Computed values

HSE03 predicts that the tetragonal CaZrIr2 (110) surface (space group P4/mmm) (6.8-Å-thick slab) (remark: doubtful: it includes the strain energy of another functional's geometry) has a γ_surf of 1.66 J/m².
r²SCAN+D4 predicts that the rhombohedral Ga2AlBAs4 (11-20) surface (space group R3m) (3.9-Å-thick slab) has a γ_surf of 0.60 J/m².
HSE12s predicts that the tetragonal WNi3Zn2 (110) surface (space group P4/mmm) (5.6-Å-thick slab) (remark: doubtful: it includes the strain energy of another functional's geometry) has a γ_surf of 2.19 J/m².
r²SCAN gives the rhombohedral CdHg3S2Te2 (11-20) surface (space group R3m) (4.4-Å-thick slab) a γ_surf of 0.13 J/m².
GGA-PBEsol predicts that the monoclinic Co2PtNi8 (001) surface (space group C2/m) (5.4-Å-thick slab) has a γ_surf of 2.95 J/m².
HSE predicts that the monoclinic Zr6C3O2 (110) surface (space group C2/m) (9.4-Å-thick slab) (remark: doubtful: it includes the strain energy of another functional's geometry) has a γ_surf of 2.61 J/m².
r²SCAN+SOC gives the cubic TaV2Ru (110) surface (space group F-43m) (6.5-Å-thick slab) (remark: doubtful: it includes the strain energy of another functional's geometry) a γ_surf of 2.95 J/m².
r²SCAN gives the monoclinic Pb3Sn2Se2Te3 (100) surface (space group C2/m) (6.4-Å-thick slab) a γ_surf of 0.40 J/m².
GGA-PBEsol predicts that the inverse perovskite Ba3SiO (001) surface (14.8-Å-thick slab) has a γ_surf of 0.47 J/m².
r²SCAN+D4 gives a (100)-oriented surface of okayamalite (Ca2B2SiO7) (10.6-Å-thick slab) a γ_surf of 1.07 J/m².
GGA-PBEsol gives the tetragonal Y4Ru3Ni (100) surface (space group I4/mmm) (4.7-Å-thick slab) a γ_surf of 1.40 J/m².
mBEEF gives the tetragonal ZrVGe (001) surface (space group I4/mmm) (7.2-Å-thick slab) (remark: doubtful: it includes the strain energy of another functional's geometry) a γ_surf of 1.59 J/m².